interstitial F in amorphous In-Ga-Zn oxide (In:Ga:Zn = 4:1:1), at a site where it rests at charge -1 as a fluoride ion, with F bonded to Zn at 2.01 Å, Zn at 2.15 Å, In at 2.26 Å, Fermi level at the conduction band minimum, against ½F2 / HISS (remark: a learned potential made the glass; not checked against measurements; one site in one model) / formation energy (charge -1) -3.69 eV
In-Ga-Zn oxide (amorphous, 1:3:6 metal atomic ratio), O atom (neighbours Ga at 1.84 Å (which has 4 O), Ga at 1.88 Å (4 O), Zn at 1.98 Å (4 O); 3.63 Å from the defect) at an O vacancy (charge 0; the missing O was bonded to 2 Ga and 1 Zn; nearest metals Ga at 1.3 Å, Ga at 1.3 Å, Zn at 3.0 Å, Zn at 3.0 Å and Zn at 3.5 Å) / r2SCAN with half a core hole (remark: such values missed their lab check; a learned potential made the glass; includes a lasting rearrangement of the glass) / shift of the onset of the O K-edge absorption (relative to the same atom without the defect) -0.60 eV / shift of the centroid of the O K-edge absorption (relative to the same atom without the defect) 0.00 eV
adlayer of hfac on Ir(111), 1.61 nm² cell, hfac: hexafluoroacetylacetonate / optB88-vdW//rev-vdW-DF2 (remark: not checked against measurements; a forced packing, past saturation) / mean formation energy per adsorbate (3.7 per nm², against H2O(g), CH4(g), HF(g) and H2(g)) 9.36 eV
the gas-phase reaction Pd(PMe3)2 → Pd(PMe3) + PMe3 / PBE0-D3(BJ) / Pd-P distance to the leaving ligand in the reactant 2.260 Å / total Wiberg-Mayer bond order to the leaving ligand 0.55 / relaxed force constant of the bond that breaks 147 N/m / Bader charge on the leaving ligand in the reactant 0.18 e / electronic dissociation energy to unrelaxed fragments 173 kJ/mol
a 3-layer stack of MoS2 in AbA CaC AcA stacking, sites lettered from the bottom, anions in capitals / optB86b-vdW (remark: not checked against measurements) / mean electrostatic potential at layer 2's atoms minus layer 1's (from the bottom) 64.9 mV / mean electrostatic potential at layer 3's atoms minus layer 2's (from the bottom) -7.8 mV
180° domain wall on the (10-10) plane in wurtzite GaN, the zigzag inversion boundary IDB*, at +4% biaxial strain across the polar axis / r2SCAN+rVV10 (remark: not checked against measurements) / wall energy 268.2 mJ/m² / barrier for the whole wall to move one step 415.4 mJ/m² / change in polarization across the wall 240.5 μC/cm²
bixbyite In2O3 (Ia-3), interstitial O next to interstitial O, in its lowest form at each charge / r²SCAN (remark: not checked against measurements) / transition level above valence band (0/-2) 1.58 eV / pressure coefficient of the transition level's height above the valence band (0/-2) 4 meV/GPa / pressure coefficient of the transition level's depth below the conduction band (0/-2) 30 meV/GPa
gas-phase reaction SiClF3 → SiF3 + Cl / RPBE//PBE0-D3(BJ) / reaction enthalpy at 298 K 443.4 kJ/mol
amorphous Si₃N₄ with 4.3×10¹⁴ cm⁻² NH₂ and 4.3×10¹⁴ cm⁻² NH, reaction N-H* + MoO2(acac)2 → N-MoO2(acac)* + Hacac (MoO2(acac)2 = bis(acetylacetonato)dioxomolybdenum) at a full inhibitor layer of acetic acid (bound by AcOH + NH2* → C2H3O2* + NH3; 4.3 per nm²), less one molecule per cell,, 1.16 nm² cell / rev-vdW-DF2//r2SCAN+rVV10 (remark: not checked against measurements; its edge-sharing tetrahedra may be unusually reactive; one patch of a glass that a learned potential made; the slab has a lower form) / transition-state energy (relative to the separated reactants) 0.67 eV / shift of the transition-state energy by the inhibitor (inhibited less uninhibited surface, each at its best site) 1.01 eV / reaction energy (from the separated reactants to the adsorbed products) -0.46 eV / reaction energy (from the separated reactants to the separated products) 0.05 eV
atomic H adsorbed on α-cristobalite SiO2(101) with 2.4 OSiMe3 and 2.4 OH per nm², coverage 0.61 per nm² / r2SCAN+rVV10 (remark: one of several forms of this termination; at best metastable, as a reacted form is lower in r2SCAN+rVV10) / deformation energy of the surface 0.01 eV / interaction energy of the deformed adsorbate and surface -0.13 eV / nonlocal dispersion term of the adsorption energy -0.05 eV / zero-point energy change on adsorption 0.04 eV / highest harmonic wavenumber of the adsorbate 309 cm-1
OH/H-terminated Si(100)-(2×1) (one of each per dimer, all OH on the same side of the dimer row), band of the Si-O stretch of OH bonded to Si (one mode per cell) at the reacting site after the step O-H* + Hf(NEtMe)4 → O-Hf(NEtMe)3* + HNEtMe, 1.2 nm² cell / rev-vdW-DF2 (remark: not checked against measurements; the product may have lower forms) / infrared intensity (per cell, field normal to the surface) 12 km/mol
6 ML MoSe₂ with layer sequence (AbA)(BcB)(CaC)(AbA)(BcB)(CaC), sites lettered from the bottom, anions in capitals / HSE06 on r2SCAN+rVV10 geometries (remark: not checked against measurements) / valence band maximum relative to the vacuum above (at Γ) -5.498 eV / share of the valence band maximum on layer 1 from the bottom 0.00 % / share of the valence band maximum on layer 2 from the bottom 1 % / share of the valence band maximum on layer 3 from the bottom 9 % / share of the valence band maximum on layer 4 from the bottom 30 % / share of the valence band maximum on layer 5 from the bottom 45 %
a-HfO₂/a-InGa₃Zn₂O₈ interface with a nearby oxygen vacancy, 5.5 Å into the amorphous HfO2 from interface 2, total charge 0, reaction: the O vacancy + H2 → 2 H on its cations / HSE (remark: one path at one site in one model; the start was held apart, and is no minimum; the H2 is bound to the site; may include a change elsewhere in the stack; the path dips below its start; not checked against measurements) / reaction energy (final less initial state) -2.18 eV
gas-phase reaction HfCl3(NMe2) → HfHCl3 + MeN=CH2 / PBE0-D3(BJ) / magnitude of the transition state's imaginary frequency 205 cm-1 / C-H distance in the transition state (breaking bond) 1.995 Å / Hf-N distance in the transition state (breaking bond) 2.308 Å / Hf-H distance in the transition state (forming bond) 1.880 Å
gaseous ZnMeF, name: fluoro(methyl)zinc / CCSD(T)//ωB97X-D3(BJ) (remark: not checked against measurements) / adiabatic ionization energy 10.66 eV
NiSi2, (335) surface, fluorite structure, unreconstructed, terrace ending in a whole Si-Ni-Si layer, vicinal to (111), third lowest-energy edge termination in PBEsol at midway chemical potentials, whose least coordinated atom is Ni with 4 neighbours, with 1 fewer Si atom per period than the crystal and its terraces would have / RPBE on rescaled PBEsol geometries (remark: not checked against measurements) / work function 4.38 eV
amorphous In-Zn oxide (In:Zn = 1:2), O atom (bonded to 2 In and 1 Zn; 3.99 Å from the defect) at an O vacancy holding one H (charge -1; as H on metal; the missing O was bonded to 2 In and 2 Zn; nearest metals Zn at 1.9 Å, Zn at 2.0 Å, In at 2.2 Å, In at 2.4 Å and Zn at 3.3 Å) / r²SCAN (remark: not checked against measurements; a learned potential made the glass; it may ionize in a larger cell; metals trap two of the electrons, and in HSE06 such forms are almost never as stable as charge +1; without the cell's charged background, about 0.2 eV higher per unit of positive charge; with the core hole its sign may differ) / initial-state O 1s binding-energy shift (relative to its element's mean in the defect-free film) -0.06 eV / initial-state O 1s binding-energy shift (relative to the same atom without the defect) 0.13 eV
dissociation of adsorbed CH₃CH(CH₃)OH into adsorbed CH₃CH(CH₃)O and H on Ru(0001) / rev-vdW-DF2 (remark: this method missed its lab check) / activation barrier from the adsorbed reactant 0.70 eV / energy of the transition state relative to the gas-phase reactant -0.22 eV
interstitial H near the interface of amorphous HfO2 on amorphous In3GaZn2O8, 6.2 Å into the amorphous HfO2 from interface 2, bonded to 1 O at charge +1, bonded to 3 Hf at charge -1 / TASK (remark: one site in one model; one charge is only metastable; the H stays a proton, with its electrons on the stack's own atoms; a charge may be bound only by the small cell; the same calculation in HSE06 missed its lab check) / transition level above valence band of amorphous In3GaZn2O8 (+1/0) 5.22 eV
isolated neutral Re–Hg diatomic system, lowest electronic state found, spin-unrestricted / scalar-relativistic LDA (remark: unlike r2SCAN's) / net number of unpaired spins (0.7 Å apart) 1 / net number of unpaired spins (0.8 Å apart) 1
a-InGaZnO₄, O atom (neighbours Ga at 1.97 Å (which has 4 O), Zn at 2.03 Å (5 O), In at 2.09 Å (5 O), In at 2.33 Å (4 O); 2.39 Å from the defect) at an O vacancy (charge 0; the missing O was bonded to 1 In, 2 Ga and 1 Zn; nearest metals In at 1.6 Å, Zn at 2.0 Å, Ga at 2.3 Å, Ga at 2.5 Å and Ga at 2.8 Å), 1 eV broadening, energy scale calibrated to ZnO's measured peak / r2SCAN with half a core hole (remark: not checked against measurements; a learned potential made the glass) / peak cross-section of the O K-edge absorption (1st of 3 peaks) 1.47 Mb / peak cross-section of the O K-edge absorption (2nd of 3 peaks) 0.68 Mb / peak cross-section of the O K-edge absorption (3rd of 3 peaks) 0.74 Mb
HfCuGe₂ (P4/nmm), r2SCAN structure / PBEsol + Boltzmann transport with a constant mean free path (remark: the same calculation in r2SCAN missed its lab check) / apparent carrier density from the size of the mean Hall coefficient at 295 K 1.32 ×10²² cm⁻³ / Hall mobility at 295 K per nm of mean free path 3.39 cm²/(V s)
bare Ge(100) in the p(2×2) buckled-dimer reconstruction, reaction SiH3Cl → SiH3* + Cl*, 1.28 nm² cell / rev-vdW-DF2//r2SCAN+rVV10 (remark: r2SCAN+rVV10 missed its lab check on barriers; a lower path may exist) / activation barrier (from the adsorbed state) 0.31 eV / transition-state energy (relative to the separated reactants) -0.08 eV
Si₂H₆ on 2×1-reconstructed Si₀.₅Ge₀.₅(100) with both atoms of each dimer capped by one H, coverage 0.82 per nm², intact / r2SCAN+rVV10 (remark: one random arrangement of the alloy; some Bader basins are ill defined) / net Bader charge on the adsorbate -0.03 e